First-principles data

Q: What does harmonic transition-state theory on r²SCAN+rVV10//rev-vdW-DF2 give for the reaction cyclo[C(CH(CH3)2)CHCH2C(CH3)CHCH]* → cymene* + H* on Ru(10-15) (cymene: p-cymene) (remark: the same calculation in rev-vdW-DF2 missed its lab check on barriers)?
A: The log10 of the forward rate constant in s⁻¹ (200 °C) is 8.0, the log10 of the forward rate constant in s⁻¹ (300 °C) is 8.9, the log10 of the forward rate constant in s⁻¹ (400 °C) is 9.5 and the log10 of the backward rate constant in s⁻¹ (300 °C, per site at unit coverages) is 2.7.